rhombohedral Cd2Zn3S4Se (R3m), As substituting for S (site 1 of 4), doped with 25% arsenic by AM05 (remark: doubtful) -> net spin magnetisation per cell 0.184 μ_B, largest local spin magnetic moment μ_spin 0.075 μ_B
AlAsN2O (Cc), Hg substituting for Al, 1 in 6 by PBEsol -> net spin magnetisation per cell 1 μ_B, largest local spin magnetic moment μ_spin 0.235 μ_B
trigonal In3GaTeSe3 (P3m1), Br substituting for Se (site 3 of 3), sublattice concentration 1/12 by PBE+D3(BJ) (remark: doubtful: the moment doesn't fit the electron count, so bands are partly filled on this k-mesh) -> net spin magnetisation per cell 0.556 μ_B, largest local spin magnetic moment μ_spin 0.024 μ_B
trigonal Pb2SnI6 (P3m1), Al substituting for Pb (site 2 of 2), sublattice concentration 1/8 by vdW-DF-C09 (remark: doubtful) -> net spin magnetisation per cell 0.999 μ_B, largest local spin magnetic moment μ_spin 0.434 μ_B
trigonal calcium zirconate (P3m1), Lu substituting for Zr, 1 in every 6, with +2% equibiaxial strain parallel to (0001) in the ordered crystal's frame by LDA -> net spin magnetisation per cell 0.997 μ_B, largest local spin magnetic moment μ_spin 0.094 μ_B
monoclinic In2GaAlN4 (Pm), neutral Ga-site vacancy, simulation box of 32 atoms by HSE06+D3(BJ) -> net spin magnetisation per cell 3 μ_B, largest local spin magnetic moment μ_spin 0.538 μ_B
Ge3Br2I4 (P-3m1), neutral Ge vacancy (next to 6 Br), 36-atom cell by LDA -> net spin magnetisation per cell 0.000 μ_B, largest local spin magnetic moment μ_spin 0.000 μ_B
MgCd2SeTe2 (P3m1), Bi substituting for Se, 1 in 4 by PBE (remark: doubtful) -> net spin magnetisation per cell 0.440 μ_B, largest local spin magnetic moment μ_spin 0.088 μ_B
MgZn2O3 (P1), neutral Mg vacancy (site 1 of 2), 24-atom cell by PBE+D3(BJ) -> net spin magnetisation per cell 2 μ_B, largest local spin magnetic moment μ_spin 0.428 μ_B
orthorhombic zirconium silicate (Imm2), Sb substituting for Zr, 12.5% Sb-doped, at a (110) biaxial strain of -1.5% (ordered structure's axes) by LDA -> net spin magnetisation per cell 1 μ_B, largest local spin magnetic moment μ_spin 0.442 μ_B
hexagonal Nb4VS8 (P63/mmc), neutral S-site vacancy (4-fold site), simulation box of 26 atoms by PBEsol -> net spin magnetisation per cell 3.1 μ_B, largest local spin magnetic moment μ_spin 1.481 μ_B
hexagonal aluminum monoselenide (P-6m2), P substituting for Se (site 2 of 2), sublattice concentration 1/16 by r2SCAN+D3(BJ) -> net spin magnetisation per cell 1.001 μ_B, largest local spin magnetic moment μ_spin 0.185 μ_B
cubic aluminum arsenide, neutral Al on the As site, simulation box of 54 atoms by PBE (remark: doubtful) -> net spin magnetisation per cell 2 μ_B
tetragonal ordered Sn0.5Ge0.5O2 (I41/a), In substituting for Ge, doped with 25% indium by B3LYP (remark: doubtful) -> net spin magnetisation per cell 0.235 μ_B, largest local spin magnetic moment μ_spin 0.031 μ_B
MgBrI, Te substituting for I in a sheet, sublattice concentration 1/12 by revPBE+D3(BJ) -> net spin magnetisation per cell 1 μ_B, largest local spin magnetic moment μ_spin 0.543 μ_B
orthorhombic ordered Sc0.25Al0.75N (Pmm2), Pb substituting for Al (site 2 of 2), sublattice concentration 1/12 by PBE -> net spin magnetisation per cell 0.924 μ_B, largest local spin magnetic moment μ_spin 0.161 μ_B
half-Heusler TaRuSb, Mn substituting for Ru, sublattice concentration 1/8 by TPSS -> net spin magnetisation per cell 1 μ_B, largest local spin magnetic moment μ_spin 0.963 μ_B
rhombohedral Li2TaNbO6 (R3), neutral Li-site vacancy (site 2 of 2), simulation box of 40 atoms by PBE -> net spin magnetisation per cell 1 μ_B, largest local spin magnetic moment μ_spin 0.133 μ_B
rhombohedral In7P2As5 (R3m), Ge substituting for As (site 2 of 5), doped with 20% germanium by PBEsol (remark: doubtful) -> net spin magnetisation per cell 0.103 μ_B, largest local spin magnetic moment μ_spin 0.029 μ_B
In2AlAs3 (P3m1), Ge substituting for As (site 5 of 6), 1 in 24 by r2SCAN+rVV10 (remark: doubtful: the moment doesn't fit the electron count, so bands are partly filled on this k-mesh) -> net spin magnetisation per cell 0.556 μ_B, largest local spin magnetic moment μ_spin 0.088 μ_B
monoclinic ordered Mg0.375Zn0.625S (Pm), neutral Zn-site vacancy (site 5 of 5), simulation box of 32 atoms by PBEsol (remark: doubtful: the moment doesn't fit the electron count, so bands are partly filled on this k-mesh) -> net spin magnetisation per cell 1.559 μ_B, largest local spin magnetic moment μ_spin 0.215 μ_B
orthorhombic ordered LiCl0.75Br0.25 (Cmmm), Te substituting for Br, sublattice concentration 1/4 by PBE (remark: doubtful) -> net spin magnetisation per cell 0.333 μ_B, largest local spin magnetic moment μ_spin 0.106 μ_B
rhombohedral sodium yttrium fluoride (R-3m), O substituting for F (10-fold site), doped with 6.25% oxygen by PBEsol -> net spin magnetisation per cell 1 μ_B, largest local spin magnetic moment μ_spin 0.760 μ_B
SnSi2CGe2 (P3m1), Bi substituting for Sn, 1 in 4 by LDA (remark: doubtful: the moment doesn't fit the electron count, so bands are partly filled on this k-mesh) -> net spin magnetisation per cell 0.578 μ_B, largest local spin magnetic moment μ_spin 0.063 μ_B